GGA-PBEsol predicts that ErPO4 (I41/amd) has a lattice constant a of 6.880 Å, a lattice constant c of 5.978 Å, a density of 6.156 g/cm³ and a mean distance to the nearest neighbour of 1.673 Å. As measured, it has a = 6.851, c = 5.997 Å (xenotime, single crystal, single-crystal X-ray diffraction).

r²SCAN gives monoclinic CoFe₃N₄ (Pc) a lattice constant a of 5.145 Å, a lattice constant b of 5.957 Å, a lattice constant c of 5.152 Å, a density of 6.299 g/cm³, a mean distance to the nearest neighbour of 1.809 Å and a β of the conventional cell of 109.4 °.

r²SCAN predicts that CdSnSb2 (Fdd2) has a lattice constant a of 9.289 Å, a lattice constant b of 9.290 Å, a lattice constant c of 12.97 Å, a density of 5.631 g/cm³ and a mean distance to the nearest neighbour of 2.830 Å.

GGA-PBEsol gives monoclinic FeCo₃Pt (P2₁/m) (+0.75% biaxial strain in the (001) plane) a lattice constant a of 5.718 Å, a lattice constant b of 3.624 Å, a lattice constant c of 5.668 Å, a density of 12.09 g/cm³, a mean distance to the nearest neighbour of 2.437 Å and a shortest distance from Co to its first shell of neighbours of 2.406 Å.

r²SCAN gives CaCoIn (Pnma) (at 1.5 GPa) a lattice constant a of 7.152 Å, a lattice constant b of 4.259 Å, a lattice constant c of 7.961 Å, a density of 5.858 g/cm³, a mean distance to the nearest neighbour of 2.759 Å and a shortest distance from Ca to its first shell of neighbours of 2.991 Å.

HSE gives SrZrTeO6 (P312) (at 3 GPa) a lattice constant a of 5.374 Å, a lattice constant c of 5.175 Å, a density of 5.163 g/cm³, a mean distance to the nearest neighbour of 2.002 Å, a shortest distance from O to its first shell of neighbours of 1.914 Å and a longest distance from O to its first shell of neighbours of 2.090 Å.

GGA-PBEsol predicts that orthorhombic Mo₂Co₅Rh (Amm2) (+2% biaxial strain in the (010) plane) has a lattice constant a of 4.164 Å, a lattice constant b of 5.080 Å, a lattice constant c of 9.004 Å, a density of 10.28 g/cm³, a mean distance to the nearest neighbour of 2.503 Å and a shortest distance from Mo to its first shell of neighbours of 2.494 Å.

r²SCAN predicts that rhombohedral Ti₃Mo₂ (R3̄m) has a lattice constant a of 4.499 Å, a lattice constant c of 13.91 Å, a density of 6.852 g/cm³ and a mean distance to the nearest neighbour of 2.645 Å.

HSE06+D3 gives In7GaSe4S4 (P3m1) (at 1 GPa) a lattice constant a of 3.884 Å, a lattice constant c of 32.80 Å, a density of 5.105 g/cm³, a mean distance to the nearest neighbour of 2.547 Å, a shortest distance from Se to its first shell of neighbours of 2.600 Å and a longest distance from Se to its first shell of neighbours of 2.603 Å.

r²SCAN predicts that ScV2Al4 (I4/mmm) (at 8 GPa) has a lattice constant a of 6.460 Å, a lattice constant c of 5.029 Å, a density of 4.032 g/cm³, a mean distance to the nearest neighbour of 2.575 Å and a mean distance from the Al site to its 9 nearest neighbours of 2.650 Å.

r²SCAN gives BaPbTiNbO6 (I4/mmm) (at 3 GPa) a lattice constant a of 5.668 Å, a lattice constant c of 16.03 Å, a density of 7.499 g/cm³, a mean distance to the nearest neighbour of 2.148 Å, a shortest distance from O to its first shell of neighbours of 1.991 Å and a longest distance from O to its first shell of neighbours of 2.016 Å.

r²SCAN gives B2 IrAl (Pm3̄m) (-0.75% biaxial strain in the (111) plane) a lattice constant a of 2.984 Å, a density of 13.69 g/cm³, a mean distance to the nearest neighbour of 2.577 Å, a shortest distance from Al to its first shell of neighbours of 2.577 Å, a longest distance from Al to its first shell of neighbours of 2.607 Å and a strain normal to the (111) plane of 0.544 %. As measured, unstrained IrAl (CsCl type, Pm-3m) has a = 2.983 Å. As measured, unstrained IrAl (Pm-3m) has a density of 13.709 g/cm³ (X-ray).